Simulation summary

Formula & Symmetry & System & Method & Remark & Result \\
\hline
monoclinic Cu2 Se3 Sn1 Te1 Zn1 & Cm, no. 8 & As-on-Te substitution (As_Te), substituted fraction x = 1/4 & N12 & doubtful: it includes the strain energy of another functional's geometry & substitutional energy 0.68 eV \\
tetragonal Ge2 Mo1 Zr2 & P4/mbm, no. 127 & - & rev-vdW-DF2 & doubtful: it includes the strain energy of another functional's geometry & heat of formation -0.65 eV/atom \\
rhombohedral Cd5 Se2 Te6 Zn3 & R3m, no. 160 & neutral interstitial Se (Se_i), supercell size: 48 atoms & r2SCAN & - & maximum host-atom displacement 1.550 Å \\
orthorhombic Al1 Co1 Ni1 Y1 Zr1 & Pmm2, no. 25 & - & BEEF-vdW & doubtful: it includes the strain energy of another functional's geometry & heat of formation -0.44 eV/atom \\
Mn4VFeAl2 & P4/mmm & - & r2SCAN & doubtful & cell volume per atom 13.2 Å³ per atom \\
tetragonal As1 B4 Mo10 P1 & I422, no. 97 & - & SOGGA11 & - & cell volume per atom 12.7 Å³ per atom \\
monoclinic P1 Se1 Si1 Te1 Y4 & P2/m, no. 10 & - & revTPSS & doubtful: it includes the strain energy of another functional's geometry & enthalpy of mixing ΔH_mix from the P2/m end members Y4SiPSe2 and Y4SiPTe2 14.67 meV per atom \\
tetragonal In2 Rh2 Sn1(100) surface & P4/mbm, no. 127 & film 10.6 angstroms in thickness & r2SCAN+SOC & doubtful: it includes the strain energy of another functional's geometry & surface energy 1.23 J m⁻² \\
SnGe4SSe4 & R3m & (11-20) surface, 3.9 Å film & PBEsol & - & surface energy 0.25 J m⁻² \\
N2 O6 Pd1 & - & neutral N vacancy (V_N) in a sheet, supercell size: 36 atoms & HISS & doubtful & electron affinity (EA) 5.26 eV \\
monoclinic As1 Sb2 Sc4 Te1 & P2/m, no. 10 & Ti-on-Sc substitution (Ti_Sc) (next to 2 As, 3 Sb and 1 Te), substituted fraction x = 1/16 & PET-OMat-S (machine-learned potential) & - & substitutional energy 1.44 eV \\
tetragonal Pd1 Ta1 & P4/nmm, no. 129 & Lu-on-Pd substitution (Lu_Pd), substituted fraction x = 1/16 & HSE06 & - & substitutional energy 2.72 eV \\
trigonal C2 N3 Ti2 W3 & P3m1, no. 156 & F-on-C substitution (F_C) (next to 6 W), substituted fraction x = 1/8 & r2SCAN & - & lattice parameter a 2.903 Å; c-axis length 14.18 Å; relative change in mean atomic volume 1.139 % \\
orthorhombic Ge4 La2 Pd3 Zn1 & C222, no. 21 & Sn-on-Ge substitution (Sn_Ge) (site 2 of 3), substituted fraction x = 1/12 & optB88-vdW & doubtful: it includes the strain energy of another functional's geometry & substitutional energy 0.42 eV \\
tetragonal Al2 La1 Pd2 & P4/nmm, no. 129 & Zn-on-Pd substitution (Zn_Pd) (4-fold site), substituted fraction x = 1/16 & r2SCAN & doubtful & substitutional energy 1.01 eV \\
Ti4CP2N & P-3m1 & - & HSE06 & - & DOS near EF (about ±0.4 eV) 0.318 states/eV per atom \\
rhombohedral Cu1 In1 O3(11-20) surface & R3m, no. 160 & film 8.5 angstroms in thickness & r2SCAN+D4 & doubtful: the cells may differ in a second way, such as a distortion that only some of them made, so their differences needn't come from the stated change & surface energy 1.16 J m⁻² \\
Sc2C & P-3m1 & Ir substituting for Sc, 1 in 18 & r2SCAN+D3(BJ)-ATM+SOC & - & DOS near EF (about ±0.4 eV) 0.599 states/eV per atom \\
trirutile-type nickel(II) antimonate & - & - & PBEsol & - & net spin moment 0.22 μ_B/atom \\
cubic Sn1 Ti3 & Pm-3m, no. 221 & Na-on-Sn substitution (Na_Sn), substituted fraction x = 1/8 & r2SCAN & - & substitutional energy 3.87 eV \\
Ca2Rh3Zn & R-3m & neutral Ca-on-Zn antisite, 24-atom cell, from the pure elements & r2SCAN & - & defect formation enthalpy ΔHf 1.77 eV \\
Mn2CoPtNi2Al2 & P-4m2 & neutral Co vacancy, 32-atom cell & r2SCAN & - & DOS near EF (about ±0.4 eV) 0.350 states/eV per atom; degree of spin polarisation around EF 1.69 %; total spin moment ms of the cell 35.45 μB; largest single-site spin moment (m_max) 3.639 μB \\
Ti3Co2Pd2As4 & Pm & neutral As vacancy (next to 3 Co, 1 Pd and 4 Ti), 33-atom cell & r2SCAN & - & mean outward relaxation of the nearest neighbours around the defect -0.119 Å; maximum host-atom displacement 0.463 Å \\
Ba2VS4 & P21/m & In substituting for V, 1 in 4 & r2SCAN & - & lattice parameter a 6.879 Å; lattice parameter b 6.799 Å; c-axis length 8.960 Å; average nearest-neighbor distance at the 4-coordinate dopant site 2.441 Å; relative change in mean atomic volume 1.810 % \\